1. reaction Ru(acac)2(CO)2* + O* → Ru(acac)2(CO)* + CO2* on Ru(0001), acac: acetylacetonate: harmonic transition-state theory on optB88-vdW//rev-vdW-DF2 (remark: the same calculation in rev-vdW-DF2 missed its lab check on barriers; only an estimate, as no saddle converged) 200 °C forward rate constant per site at unit coverages, log10(k/s⁻¹) 0.5, 300 °C forward rate constant per site at unit coverages, log10(k/s⁻¹) 2.6, 400 °C forward rate constant per site at unit coverages, log10(k/s⁻¹) 4.2, log10 of the backward rate constant in site⁻¹ s⁻¹ at 300 °C and unit coverages 3.3